Computed values

We ran r2SCAN on a (10-10)-oriented BaGa(BO3)F2 surface [P6_3/m, No. 176] (terminated by half a plane of Ba over O) and found that its out-of-plane displacement of outer barium atoms (positive away from the slab centre) is -0.23 Å.
We ran r2SCAN on a (110)-oriented Ba2F5 surface [Ibam, No. 72] (terminated by F over Ba) and found that its out-of-plane displacement of outer fluorine atoms (positive away from the slab centre) is 0.05 Å.